compound	space group	functional	result
BaLaMnO4	P4/nmm, No. 129	r2SCAN+U+rVV10	density 6.53 g/cm³; energy above competing phases 15 meV/atom; states at Fermi level 0.14 per eV per atom
Y2Pd3ZnSi2	P2_1, No. 4	r2SCAN meta-GGA	density 7.29 g/cm³; energy above competing phases 73 meV/atom; cohesive energy 4.78 eV/atom; states at Fermi level 0.36 per eV per atom